Computed values

| Crystal | Space group | Case | Theory | Remark | Result |
|---|---|---|---|---|---|
| ZrIBr2 | Amm2 | neutral Br vacancy (site 1 of 3), 32-atom cell, from the pure elements | PET-MAD-S 1.6 (machine-learned potential) | doubtful: it includes the strain energy of another functional's geometry | energy of formation 3.7 eV |
| BaLaTi2N5 | P4/mmm | - | r2SCAN | - | near-Fermi-level density of states (DOS, window half-width ≈ 0.4 eV) 0.487 states/eV per atom |
| ordered AgBr₀.₅Cl₁.₅ | Pm | isolated sheet, layer count 5 | v2-sregTM | doubtful | E_vac − EF 6.9 eV |
| Co₃Fe₂Ni₄ | C2/m | (100) slab, 10.0 Å thick film | r2SCAN+rVV10 | - | E_vac − EF 4.4 eV |
| OsRu8As6 | R-3 | - | r2SCAN+SOC | doubtful: it includes the strain energy of another functional's geometry | formation energy per atom -0.1 eV per atom |
| Co₂NiRu | P6̄m2 | (112̄0) slab, 3.8 Å thick film | r2SCAN | - | E_surf 2.5 J m-2 |
| CaMg6Y | P4/mmm | Zn substituting for Mg (site 1 of 2), 1 in 24 | LAK | doubtful: it includes the strain energy of another functional's geometry | substitution energy 0.0 eV |
| Hf₂Se₆Ta | C2/m | isolated sheet, layer count 2 | HSE06+D3(BJ) | doubtful | E_vac − EF 5.0 eV |
| beryllium oxide (BeO) | P6₃/m | (0001) slab, 5.5 Å thick film | PBEsol | - | E_surf 1.3 J m-2 |
| Hf2ZrTiN4 | R-3m | Mo substituting for Hf, 1 in 8 | r2SCAN | - | a-axis lattice constant 3.163 angstrom; c-axis lattice parameter 30.85 angstrom; ⟨d⟩ from the doped site to its 6 NNs 2.269 angstrom; volume change per atom -0.848 % |
| Co₃Mn₄Ni | P4/mmm | - | PBEsol | - | transverse elastic wave velocity in the polycrystal 3.513 km/s; Debye temperature from elastic constants 519.6 K |
| BaP₂Pd₂ | Cmme | Ni_Pd (4-fold site), 1-in-12 replacement | HSE06 | doubtful: the cell isn't fully relaxed | substitution energy 0.4 eV |
| F₂O₃Sr₂Ti | P4/nmm | (100) slab, 3.8 Å thick film | BEEF-vdW | - | ionization potential 6.3 eV |
| Al2B2PSb3 | P1 | - | PET-MAD-S 1.6 (machine-learned potential) | - | average volume per atom 21 Å^3/atom |
| MgSrZn | P4/nmm | (001) slab, 8.0 Å thick film | HSE06 | - | E_vac − EF 2.3 eV |
| ordered FrCl₀.₄I₀.₆ | C2/m | - | PBEsol | - | calculated band-gap energy 3.5 eV |
| iridium oxide (IrO₂) | P4₂/mnm | - | BLYP | - | near-Fermi-level density of states (DOS, window half-width ≈ 0.4 eV) 0.517 states/eV per atom |
| ILi₂NiO₆ | R3 | - | HSE06 | - | near-Fermi-level density of states (DOS, window half-width ≈ 0.4 eV) 0.198 states/eV per atom; degree of spin polarisation around EF 99.72 %; largest local spin magnetic moment μ_spin 1.248 μ_B |
| As₂AuCuK₄ | C2/m | - | r2SCAN | - | calculated widest gap in the density of states around EF 1.294 eV; calculated energy of the lowest unoccupied state relative to the highest occupied state 1.294 eV |
| Ga7AlN6P2 | Pm | neutral O interstitial, 32-atom cell | r2SCAN | - | calculated widest gap in the density of states around EF 0.305 eV; calculated energy of the lowest unoccupied state relative to the highest occupied state 0.133 eV |
| Ag₂Cd₂Pt | Cm | - | AM05 | - | near-Fermi-level density of states (DOS, window half-width ≈ 0.4 eV) 0.322 states/eV per atom |
| GeIn₂Pd₅ | Pbam | (100) slab, 14.0 Å thick film | v2-sregTM | - | E_vac − EF 4.4 eV |
| Pt₂PuSi₂ | P4/nmm | (100) slab, 6.3 Å thick film | PBEsol | not the ground state | E_surf 1.6 J m-2 |
| Pd₆ScZr | P4/mmm | neutral V_Zr, 32-atom supercell, elemental reference states | PET-OMAD-S (machine-learned potential) | - | energy of formation 4.8 eV |
| FeS₆Ti₃ | P3̄1c | neutral Fe_Ti (site 1 of 2), periodic cell with 40 atoms | PBEsol | - | near-Fermi-level density of states (DOS, window half-width ≈ 0.4 eV) 0.670 states/eV per atom; degree of spin polarisation around EF 4.71 %; net spin magnetic moment per cell 5.658 μ_B; largest local spin magnetic moment μ_spin 1.901 μ_B |
| PtSi₄Ti₃ | Pm | - | r2SCAN | - | a-axis lattice constant 4.918 angstrom; b 3.711 angstrom; c-axis lattice parameter 6.457 angstrom |
| YCuIn | P-62m | (10-10) surface, 6.4 Å film | r2SCAN | - | near-Fermi-level density of states (DOS, window half-width ≈ 0.2 eV) 1.018 states/eV per atom |
| Ti4Ir7Si6 | Im-3m | V substituting for Ti, 1 in 8 | PBEsol | - | near-Fermi-level density of states (DOS, window half-width ≈ 0.4 eV) 0.585 states/eV per atom; degree of spin polarisation around EF 12.78 %; net spin magnetic moment per cell 1.827 μ_B; largest local spin magnetic moment μ_spin 1.751 μ_B |
| C₄NbTa₄ | I4/m | (001) slab, 4.4 Å thick film | LDA | doubtful: it includes the strain energy of another functional's geometry | E_surf 2.6 J m-2 |
| MnNi₆Zn | P6̄m2 | - | PBEsol | - | near-Fermi-level density of states (DOS, window half-width ≈ 0.4 eV) 1.134 states/eV per atom; degree of spin polarisation around EF -14.46 %; largest local spin magnetic moment μ_spin 3.001 μ_B |
| calcium hexafluorotitanate (CaTiF₆) | Fm3̄m | O_F, 1-in-24 replacement | HSE06 | doubtful | calculated widest gap in the density of states around EF 2.841 eV |
| BaSr2Mg2As4 | C2/m | - | r2SCAN | - | calculated density 4.396 g cm⁻³; average nearest-neighbor distance 2.818 angstrom; a-axis lattice constant 16.76 angstrom; b 4.415 angstrom; c-axis lattice parameter 7.340 angstrom; conventional unit-cell parameter β 113.2 degrees |